Computed values

r²SCAN predicts that a single Cl-for-O substitution in an amorphous oxide with cation composition In:Ga:Zn = 5:1:3 (O site, original bond lengths 1.88 Å (Ga) and 2.16, 2.18, 2.23 Å (In)) (remark: a learned potential made the glass; not checked against measurements; one site in one model) has a Fermi level, counted upwards from the conduction band minimum, at which the ion takes two electrons and parts into a neutral O vacancy and a distant ion (charge +1) of 0.65 eV.
HSE predicts that F_O in amorphous In-Zn oxide (In:Zn = 5:1) (on a fourfold-coordinated O site with In neighbors at 2.08, 2.13, 2.17 and 2.27 Å in the defect-free host) (remark: a learned potential made the glass; not checked against measurements; one site in one model; includes a lasting rearrangement of the glass) has a Fermi level, counted upwards from the conduction band minimum, at which the ion takes two electrons and parts into a neutral O vacancy and a distant ion (charge +1) of 0.97 eV.
HSE06 (relaxed in HSE06) predicts that a single F-for-O substitution in an amorphous oxide with cation composition In:Ga:Zn = 1:1:4 (fourfold O site in the pristine host, with Ga at 1.84 Å, Zn at 1.99 and 2.25 Å, and In at 2.18 Å) (remark: a learned potential made the glass; not checked against measurements; one site in one model) has a Fermi level, counted upwards from the conduction band minimum, at which the ion takes two electrons and parts into a neutral O vacancy and a distant ion (charge +1) of 0.45 eV.
HISS gives a single F-for-O substitution in an amorphous oxide with cation composition In:Ga:Zn = 2:1:2 (oxygen site, original nearest neighbors: Zn 1.98 Å, In 2.08 Å, In 2.09 Å) (remark: a learned potential made the glass; not checked against measurements; one site in one model) a Fermi level, counted upwards from the conduction band minimum, at which the ion takes two electrons and parts into a neutral O vacancy and a distant ion (charge +1) of 0.33 eV.
HSE gives Cl on O's site in amorphous In-Ga-Zn oxide (In:Ga:Zn = 3:1:1) (at an O site originally bonded to Ga at 1.83 Å, In at 2.07 Å, In at 2.20 Å) (remark: a learned potential made the glass; not checked against measurements; one site in one model; includes a lasting rearrangement of the glass) a Fermi level, counted upwards from the conduction band minimum, at which the ion takes two electrons and parts into a neutral O vacancy and a distant ion (charge +1) of 0.88 eV.
HSE gives a single F-for-O substitution in an amorphous oxide with cation composition In:Ga:Zn = 1:3:6 (site-averaged) (remark: a learned potential made the glass; not checked against measurements; some of the neutral vacancies are shallow in r2SCAN, and may ionise in a larger cell) a Fermi level, counted upwards from the conduction band minimum, at which the ion takes two electrons and parts into a neutral O vacancy and a distant ion (charge +1) of 0.31 eV.
HISS gives F_O in amorphous In-Zn oxide (In:Zn = 1:1) (oxygen site, original nearest neighbors: Zn 1.96 Å, In 2.02 Å, In 2.14 Å) (remark: a learned potential made the glass; not checked against measurements; one site in one model) a Fermi level, counted upwards from the conduction band minimum, at which the ion takes two electrons and parts into a neutral O vacancy and a distant ion (charge +1) of 0.59 eV.
r²SCAN gives amorphous InGaZnO4 (quenching rate = 3 K/ps) with one O atom replaced by Cl (oxygen site, original nearest neighbors: Ga 1.84 Å, In 2.06 Å, In 2.12 Å) (remark: a learned potential made the glass; not checked against measurements; one site in one model) a Fermi level, counted upwards from the conduction band minimum, at which the ion takes two electrons and parts into a neutral O vacancy and a distant ion (charge +1) of 0.40 eV.
r²SCAN predicts that F_O in amorphous In-Ga oxide (In:Ga = 1:5) (on a threefold-coordinated O site with Ga (1.87, 1.94 Å) and In (2.16 Å) neighbors in the pristine host) (remark: a learned potential made the glass; not checked against measurements; one site in one model) has a Fermi level, counted upwards from the conduction band minimum, at which the ion takes two electrons and parts into a neutral O vacancy and a distant ion (charge +1) of 0.57 eV.
HSE06 (relaxed in HSE06) predicts that F_O in amorphous In-Ga oxide (In:Ga = 1:2) (O site, d(O–Ga) = 1.89, 2.10 Å and d(O–In) = 2.21, 2.24 Å in the pristine structure) (remark: a learned potential made the glass; not checked against measurements; one site in one model; may include the glass's own relaxation) has a Fermi level, counted upwards from the conduction band minimum, at which the ion takes two electrons and parts into a neutral O vacancy and a distant ion (charge +1) of 0.47 eV.
r²SCAN predicts that F_O in amorphous Ga-Zn oxide (Ga:Zn = 1:1) (at the oxygen site whose three bonds to gallium measured 1.85, 1.86 and 1.87 Å before defect formation) (remark: a learned potential made the glass; not checked against measurements; one site in one model) has a Fermi level, counted upwards from the conduction band minimum, at which the ion takes two electrons and parts into a neutral O vacancy and a distant ion (charge +1) of -0.06 eV.
DD-PBE0 predicts that a single Cl-for-O substitution in an amorphous oxide with cation composition In:Ga:Zn = 1:4:1 (where the host O had bonds of 1.91 Å to Ga, 1.92 Å to Zn and 2.44 Å to In) (remark: a learned potential made the glass; not checked against measurements; one site in one model) has a Fermi level, counted upwards from the conduction band minimum, at which the ion takes two electrons and parts into a neutral O vacancy and a distant ion (charge +1) of 0.22 eV.
DD-PBE0 gives a single F-for-O substitution in an amorphous oxide with cation composition In:Ga:Zn = 3:1:2 (on a fourfold-coordinated O site with In neighbors at 2.08, 2.16, 2.20 and 2.28 Å in the defect-free host) (remark: a learned potential made the glass; not checked against measurements; one site in one model) a Fermi level, counted upwards from the conduction band minimum, at which the ion takes two electrons and parts into a neutral O vacancy and a distant ion (charge +1) of 0.13 eV.
r²SCAN gives F_O in amorphous Ga-Zn oxide (Ga:Zn = 1:2) (site-averaged) (remark: a learned potential made the glass; not checked against measurements) a Fermi level, counted upwards from the conduction band minimum, at which the ion takes two electrons and parts into a neutral O vacancy and a distant ion (charge +1) of 0.46 eV.
HSE gives F on O's site in amorphous In-Ga-Zn oxide (In:Ga:Zn = 4:1:1) (at an O site originally bonded to Ga at 1.85 Å, Ga at 1.87 Å, In at 2.13 Å) (remark: a learned potential made the glass; not checked against measurements; one site in one model) a Fermi level, counted upwards from the conduction band minimum, at which the ion takes two electrons and parts into a neutral O vacancy and a distant ion (charge +1) of 0.89 eV.
r²SCAN predicts that F on O's site in amorphous In-Zn oxide (In:Zn = 1:3) (at an O site originally bonded to Zn at 1.98 Å, Zn at 2.03 Å, Zn at 2.04 Å, In at 2.06 Å) (remark: a learned potential made the glass; not checked against measurements; one site in one model) has a Fermi level, counted upwards from the conduction band minimum, at which the ion takes two electrons and parts into a neutral O vacancy and a distant ion (charge +1) of 1.07 eV.
HISS gives a substitutional chlorine impurity (Cl_O) in amorphous Ga2O3 (at the oxygen site whose three bonds to gallium measured 1.90, 1.90 and 1.98 Å before defect formation) (remark: a learned potential made the glass; not checked against measurements; one site in one model) a Fermi level, counted upwards from the conduction band minimum, at which the ion takes two electrons and parts into a neutral O vacancy and a distant ion (charge +1) of -0.57 eV.
r²SCAN predicts that a single F-for-O substitution in an amorphous oxide with cation composition In:Ga:Zn = 10:1:1 (at the oxygen site whose three bonds to indium measured 2.09, 2.15 and 2.18 Å before defect formation) (remark: a learned potential made the glass; not checked against measurements; one site in one model) has a Fermi level, counted upwards from the conduction band minimum, at which the ion takes two electrons and parts into a neutral O vacancy and a distant ion (charge +1) of 1.01 eV.
HISS gives a single F-for-O substitution in an amorphous oxide with cation composition In:Ga:Zn = 2:3:1 (O site, d(O–Ga) = 1.95, 2.12 Å and d(O–In) = 2.13, 2.30 Å in the pristine structure) (remark: a learned potential made the glass; not checked against measurements; one site in one model) a Fermi level, counted upwards from the conduction band minimum, at which the ion takes two electrons and parts into a neutral O vacancy and a distant ion (charge +1) of 0.49 eV.
HSE predicts that F_O in amorphous In-Ga oxide (In:Ga = 2:1) (oxygen site, original nearest neighbors: Ga 1.90 Å, In 2.03 Å, In 2.18 Å) (remark: a learned potential made the glass; not checked against measurements; one site in one model) has a Fermi level, counted upwards from the conduction band minimum, at which the ion takes two electrons and parts into a neutral O vacancy and a distant ion (charge +1) of 0.97 eV.
HSE predicts that a single F-for-O substitution in an amorphous oxide with cation composition In:Ga:Zn = 1:3:2 (oxygen site, original nearest neighbors: Ga 1.85 Å, In 2.09 Å, In 2.09 Å) (remark: a learned potential made the glass; not checked against measurements; one site in one model) has a Fermi level, counted upwards from the conduction band minimum, at which the ion takes two electrons and parts into a neutral O vacancy and a distant ion (charge +1) of 0.22 eV.
HSE predicts that a single F-for-O substitution in an amorphous oxide with cation composition In:Ga:Zn = 2:1:1 (site-averaged) (remark: a learned potential made the glass; not checked against measurements) has a Fermi level, counted upwards from the conduction band minimum, at which the ion takes two electrons and parts into a neutral O vacancy and a distant ion (charge +1) of 0.68 eV.
DD-PBE0 predicts that a substitutional fluorine impurity (F_O) in amorphous In2O3 (at the oxygen site whose three bonds to indium measured 2.07, 2.08 and 2.14 Å before defect formation) (remark: a learned potential made the glass; not checked against measurements; one site in one model) has a Fermi level, counted upwards from the conduction band minimum, at which the ion takes two electrons and parts into a neutral O vacancy and a distant ion (charge +1) of 0.66 eV.